formula  case  functional  remark  areal density of contacts from the film's O to the electrode's Ru [per nm²]  shortest length of contacts from the film's O to the electrode's Ru [Å]  mean length of contacts from the film's O to the electrode's Ru [Å]  areal density of contacts from the film's F to the electrode's Ru [per nm²]  shortest length of contacts from the film's F to the electrode's Ru [Å]  mean length of contacts from the film's F to the electrode's Ru [Å]
ferroelectric Pca2_1 Hf0.5Zr0.5O2(111) film sandwiched between Ru(0001) electrodes under short-circuit conditions  6 cation planes thick, ordered alloy, hcp Ru strained to fit the film, abrupt single-domain model, polarization counted from cubic fluorite, with 1/2 F added for each outermost cation at its top interface, polarized toward the top interface, at the interface that the polarization points toward  r2SCAN+rVV10  not checked against measurements; the film reconstructed here  8.8  2.04  2.17  2.2  2.07  2.07